{"compound": "O vacancy with added 2 H near the interface of amorphous SiO₂ on amorphous InGaZnO₄ (model 2)", "system": "1.2 Å into the a-InGaZnO₄ from interface 1", "method": "HSE06", "remark": "one site in one model; one charge is only metastable; the passivant doesn't stay bonded at the defect; the defect moves or rebonds away from this site; includes a wider rearrangement of the stack; an unsure charge correction; this method missed its lab check", "thermodynamic transition level ε(+4/+3) relative to the valence band maximum of amorphous InGaZnO₄ [eV]": 6.54, "thermodynamic transition level ε(+4/+2) relative to the valence band maximum of amorphous InGaZnO₄ [eV]": 3.88}
{"compound": "N_O near the a-Al₂O₃/a-InGaZnO₄ interface", "system": "6.6 Å deep in the a-InGaZnO₄ layer measured from interface 2, bonded to 2 Ga, 1 In and 1 Zn", "method": "TASK", "remark": "one site in one model; a metastable level in HSE06; the glass itself may hold the carrier; includes a wider rearrangement of the stack; not converged with the cell's size; its depth differs with its charge; the same calculation in HSE06 missed its lab check", "thermodynamic transition level ε(+1/0) relative to the valence band maximum of amorphous InGaZnO₄ [eV]": 0.38}